Q: What does r2SCAN+rVV10 give for the reaction O-H* + O-SiCl3* → (O)2SiCl2* + HCl (later ligand exchange; following O-H* + SiCl4 → O-SiCl3* + HCl; the grafted Si is bonded to one O of the surface) on amorphous SiO2 with 4.1 OH per nm² (1.45 nm² cell) (remark: one patch of a glass that a learned potential made)?
A: The zero-point correction to the activation barrier is -0.10 eV and the zero-point correction to the reaction energy (to the separated products) is -0.12 eV.

Q: What does r2SCAN+rVV10 give for the reaction Ge2H5* → GeH2* + GeH3* (decomposition of an adsorbed fragment; the group's GeH3 moves to a surface Si atom that is bonded to its site, and its Ge atom bonds to a surface Si atom that is bonded to its site) at neighbouring atoms of two dimers in one row (Si-Ge2H5 and Si-H) on otherwise unpassivated Si(001)-(2×1) (surface supercell of 2.36 nm²)?
A: The zero-point correction to the activation barrier is -0.02 eV.